| formula | space group | case | method | remark | principal ¹¹⁹Sn hyperfine value (smallest in size) [MHz] | principal ¹¹⁹Sn hyperfine value (middle in size) [MHz] | principal ¹¹⁹Sn hyperfine value (largest in size) [MHz] |
|---|---|---|---|---|---|---|---|
| rutile SnO₂ | P4₂/mnm | Cd-on-Sn substitution, charge +1, spin 3/2, about C1 symmetry, nucleus: Sn with 6 O at 2.05 to 2.07 Å, 3.77 Å from the atom with the most spin, mean of 2 alike | HSE06 | the isotropic part lacks core polarization | 46.7 | 49.5 | 50.2 |